Calculated properties

Compound, Case, Functional, Remark, Harmonic wavenumber [cm-1]
"SiO2(101) (α-cristobalite, 4.9 single silanols/nm²)", "band of the Si-O stretch of OH bonded to Si (mixed with the bend of OH bonded to Si; motion of the slab's own bonds; the 3rd highest in wavenumber of 3 such; one mode per cell) at the reacting site after the step O-HfBr3* + H → O-HfBr2* + HBr (earlier: HfBr4 binds at O-H and loses Br as HBr), simulation cell of 1.6 nm²", rev-vdW-DF2, "such values missed their lab check in r2SCAN+rVV10; the product may have lower forms; less sure, as it couples to atoms that were held", 852